formula, system, method, remark, minimum H ion energy to give the threshold recoil (for any lasting damage) [eV], minimum He ion energy to give the threshold recoil (for any lasting damage) [eV], minimum B ion energy to give the threshold recoil (for any lasting damage) [eV], minimum F ion energy to give the threshold recoil (for any lasting damage) [eV], minimum Ar ion energy to give the threshold recoil (for any lasting damage) [eV], minimum As ion energy to give the threshold recoil (for any lasting damage) [eV]
SiO₂, "O knock-on, α-quartz type, 2-fold Si coordination, 180 atoms per supercell, 0 K, knock-on about 3° off [10-10], at 28° to the vector to a bonded atom, aimed 0.8 Å wide of the Si atom 1.4 Å downrange", r²SCAN molecular dynamics, this method missed its lab check in oxides; from the kinematics of one head-on collision with a free atom, 153, 53.4, 35.5, 34.5, 41.9, 59.0
BN, "N knock-on, h-BN structure, bonded to 3 B, 192-atom cell, 0 K, r2SCAN+rVV10 lattice parameters, PKA direction [1 -0.27 -0.73 -0.74] in four-index notation, 64° off-bond, 0.7 Å impact parameter on the B atom 4.0 Å ahead", r²SCAN molecular dynamics, not checked against measurements; from the kinematics of one head-on collision with a free atom, 113, 41.1, 28.9, 29.1, 36.9, 53.5